First-principles data

According to r2SCAN+rVV10, HfCp(NMe2)3 adsorbed on hydroxylated β-Ga2O3(010), with 5.8 terminal OH and 5.8 bridging OH per nm² (intact molecule, surface coverage 0.73 nm^-2) (remark: at best metastable, as a reacted form is lower in r2SCAN+rVV10) has a shortest hydrogen bond donated by surface O-H groups, H···N distance of 1.74 Å, a largest Δd(Hf-N) on adsorption of 0.053 Å, a largest Δd(Hf-C) on adsorption of -0.038 Å and a largest Δd(C-N) on adsorption of 0.013 Å.